We ran DFT-r2SCAN on an α-In2Se3-type monolayer of AlInSe3 (Se-Al-Se-In-Se from the bottom) (relaxed from a polar start, fourfold metal below and sixfold above) (remark: not checked against measurements; another form is lower than the polar one) and found that its valence band maximum relative to the vacuum above is -6.550 eV and its conduction band minimum relative to the vacuum above is -5.028 eV. When a Zn atom (bonded to 4 O and 1 H; to 4 O without the defect; 1.85 Å from the defect) at interstitial H (charge -1; as H on metal; nearest metals Ga at 1.6 Å, Zn at 1.9 Å, Ga at 3.0 Å, Ga at 3.2 Å and Ga at 3.2 Å) in amorphous ternary oxide containing gallium and zinc in a mole ratio of 5 to 1 is calculated with DFT-r2SCAN (remark: such values missed their lab check; a learned potential made the glass; usually not the lowest form at this charge), the quadrupole coupling C_Q of ⁶⁷Zn is -13.4 MHz and the field-gradient asymmetry η is 0.71. When cleavage of the Si–O bond of Si(OSiH3)(CH3)2–OSiH3, a molecular model of a low-κ organosilicate dielectric, by a pair of HF molecules in water (3 additional explicit water molecules, 1 M preassociated etchant, direct pathway without adduct formation) is calculated with r2SCAN-D4/SMD//B3LYP-D4 (remark: this method missed its lab check), the Gibbs energy barrier at 25 °C (largest rise from the reactants or any minimum reached first) is 70.9 kJ/mol and the log10 of the Eyring rate per bond in s⁻¹ (25 °C, 1 mol/L of preassociated etchant) is 0.4. We ran LAK on r2SCAN geometries on an O atom (bonded to 2 In, 1 Ga and 1 Zn; 2.66 Å from the defect) at an O vacancy holding two H (charge 0; as two H on metals; the missing O was bonded to 2 In and 2 Zn; nearest metals In at 2.2 Å, In at 2.2 Å, Zn at 2.4 Å, Zn at 3.1 Å and Zn at 3.1 Å) in In-Ga-Zn oxide (amorphous, 2:1:3 metal atomic ratio) (remark: such values missed their lab check; a learned potential made the glass) and found that its quadrupole coupling C_Q of ¹⁷O is -2.49 MHz.